Calculated properties

| compound | symmetry | functional | result |
|---|---|---|---|
| La4RhPtAu2 | P2/m, #10 | r2SCAN | mean atoms-in-molecules (AIM) charge on La 1.49 e; mean atoms-in-molecules (AIM) charge on Rh -1.68 e; mean atoms-in-molecules (AIM) charge on Pt -1.71 e; mean atoms-in-molecules (AIM) charge on Au -1.29 e |
| K2VBr2Cl4 | I4/m, #87 | r2SCAN+U+rVV10 | mean atoms-in-molecules (AIM) charge on K 0.87 e; mean atoms-in-molecules (AIM) charge on V 1.89 e; mean atoms-in-molecules (AIM) charge on Br -0.60 e; mean atoms-in-molecules (AIM) charge on Cl -0.61 e |
| Ta4Nb5W2 | P-1 | r2SCAN | mean atoms-in-molecules (AIM) charge on Ta 0.11 e; mean atoms-in-molecules (AIM) charge on Nb 0.22 e; mean atoms-in-molecules (AIM) charge on W -0.77 e |
| BaMg2Sn2 | P4/nmm, #129 | r2SCAN | mean atoms-in-molecules (AIM) charge on Ba 1.25 e; mean atoms-in-molecules (AIM) charge on Mg 1.45 e; mean atoms-in-molecules (AIM) charge on Sn -2.07 e |
| TbNi2B2 | C2/c, #15 | r2SCAN | mean atoms-in-molecules (AIM) charge on Tb 1.65 e; mean atoms-in-molecules (AIM) charge on Ni -0.30 e; mean atoms-in-molecules (AIM) charge on B -0.53 e |
| BaYMn2O5 | P4/mmm, #123 | r2SCAN+U | mean atoms-in-molecules (AIM) charge on Ba 1.56 e; mean atoms-in-molecules (AIM) charge on Y 2.24 e; mean atoms-in-molecules (AIM) charge on Mn 1.58 e; mean atoms-in-molecules (AIM) charge on O -1.39 e |
| LaSnOTe2 | P4/nmm, #129 | r2SCAN+rVV10 | mean atoms-in-molecules (AIM) charge on La 2.01 e; mean atoms-in-molecules (AIM) charge on Sn 0.73 e; mean atoms-in-molecules (AIM) charge on O -1.35 e; mean atoms-in-molecules (AIM) charge on Te -0.70 e |
| K2Cu3Ge5O14 | P-1, #2 | r2SCAN+U | mean atoms-in-molecules (AIM) charge on K 0.89 e; mean atoms-in-molecules (AIM) charge on Cu 1.24 e; mean atoms-in-molecules (AIM) charge on Ge 2.48 e; mean atoms-in-molecules (AIM) charge on O -1.28 e |